{"compound": "CH2(ads) on clean Rh(111)", "system": "coverage 1.01 per nm², intact", "method": "rev-vdW-DF2", "remark": "at best metastable, as a reacted form is lower in r2SCAN+rVV10", "min. d(C–Rh), adsorbate C to surface Rh [Å]": 2.01}